## w-aluminum nitride, substitutional titanium on the aluminum site, charge 0, spin 1/2, about Cs symmetry, nucleus: Al with 4 N at 1.88 to 1.90 Å, 3.16 Å from the atom with the most spin, mean of 2 alike
DD-PBE0 on HSE06 geometries results
²⁷Al C_Q: 2.18 MHz
net spin within the atom's Voronoi cell: 0.006 electrons

## step HCl* → Cl* + H* on the Si-terminated NbSi₂(101̄2) surface with a Cl precoverage of 9.1 nm⁻², periodic surface cell of 1.53 square nanometres
harmonic transition-state theory on r²SCAN+rVV10//rev-vdW-DF2 results
remark: the same calculation in rev-vdW-DF2 missed its lab check on clean surfaces' barriers; the surface itself rearranges; the layer rearranges into a lower form than its reference; the layer has a lower arrangement that the search missed; counts from the reactant's rearranged layer; the search may have missed a lower arrangement of the layer; may include a further rebuilding of the surface
log10 of the forward rate coefficient in s⁻¹ at 200 °C: 2.1
log10 of the forward rate coefficient in s⁻¹ at 300 °C: 3.6
log10 of the forward rate coefficient in s⁻¹ at 400 °C: 4.7